Computed values

| Crystal | System | Functional | Remark | Number of electrons transferred from the defect to the electrode (Bader) | Q_Bader(C) [e] |
|---|---|---|---|---|---|
| interstitial C in a stack of orthorhombic Hf0.5Zr0.5O2 between TiN(111) electrodes with 5.6 more O per nm² | separation of 1.4 Å from the electrode's top atomic plane facing interface 1, areal concentration 6.3×10¹³ cm⁻² | LAK | one site in one model; the defect moves or rebonds away from this site | -0.71 | -2.12 |